Formula	Symmetry	Functional	Logarithmic derivative of the magnetic moment with respect to volume	Bulk modulus of elasticity [GPa]
Sc4Mg2Hf	Cmmm, No. 65	r2SCAN meta-GGA	1.05	50.6
V11Ga	Immm	r2SCAN meta-GGA	6.39	144